Computed values

Formula & Space group & Theory & Remark & net magnetic moment μ [μB per atom] \\
\hline
Na$_{11}$Te$_{4}$F$_{3}$ & I-4m2, tetragonal & DFT (r2SCAN) & - & 0.00 \\
NiAs-type PtSb & - & r²SCAN+rVV10 & - & 0.00 \\
Al$_{2}$VO$_{4}$(PO$_{4}$) & P1, triclinic & DFT (PBEsol) & - & 0.00 \\
V3Tc2 & P4/mmm & DFT (r2SCAN) & - & 0.00 \\
scandium oxide chloride & P4/nmm, tetragonal & DFT (r2SCAN) & - & 0.00 \\
zinc fluorotitanate & Fm-3m, cubic & DFT (r2SCAN) & - & 0.00 \\
Li4Ba3CaAs4 & P63/mmc & DFT (r2SCAN) & - & 0.00 \\
NaTl$_{2}$VO$_{4}$ & Imm2, orthorhombic & DFT (r2SCAN) & - & 0.00 \\
CeNBr & P4/nmm, tetragonal & r²SCAN+rVV10 & - & 0.00 \\
Lu5YCu4 & P4mm & DFT (r2SCAN) & the magnetic order is undecided & 0.00 \\
Li(NH$_{3}$)NO$_{3}$ & P1, triclinic & vdW-DF3-opt2 & - & 0.00 \\
CsZrBrCl$_{6}$ & P-1, triclinic & r²SCAN+rVV10 & - & 0.00 \\
Rb$_{2}$(NO$_{2}$)Br & Amm2, orthorhombic & r²SCAN+rVV10 & - & 0.00 \\
Zr$_{2}$Co & I4/mcm, tetragonal & r²SCAN+rVV10 & - & 0.00 \\
CsInTiCl6 & F-43m & rev-vdW-DF2 & - & 0.00 \\
K2AuTl & Cmcm & DFT (r2SCAN) & - & 0.00 \\
TiTcOsSb & P4/nmm, tetragonal & r²SCAN+rVV10 & - & 0.00 \\
Na$_{2}$NiO$_{2}$ & Cmc2$_{1}$, orthorhombic & r²SCAN+rVV10 & - & 0.00 \\
ZrNbGa & P6$_{3}$/mmc, hexagonal & DFT (r2SCAN) & - & 0.00 \\
NiZnAl2 & P4/mmm & DFT (r2SCAN) & - & 0.00 \\
MnThSe$_{3}$ & Cmcm, orthorhombic & DFT (r2SCAN) & - & 0.00 \\
rhombohedral cesium lead trifluoride & - & hybrid DFT (HSE06) & - & 0.00 \\
Ru$_{2}$GaAl$_{2}$ & I4/mmm, tetragonal & DFT (r2SCAN) & - & 0.00 \\
Cs2Se3S2 & Cmc21 & r²SCAN+rVV10 & - & 0.00 \\